{"compound": "In2Te5(I)", "method": "r2SCAN + spin-orbit coupling", "remark": "The undoped crystal's own electrons and holes change the coefficient by 10 μV/K or more up to 10¹⁸ per cm³ at 900 K, and the second set's often at heavier doping and lower temperature too. Those values hang on the gap, and on giving electrons and holes the same relaxation time. r2SCAN usually makes a gap too narrow. HSE06 gives these bands a gap of 1.22 eV", "undoped Seebeck coefficient with scattering by density of states (600 K) [μV/K]": -705, "undoped Seebeck coefficient with scattering by density of states (900 K) [μV/K]": -474}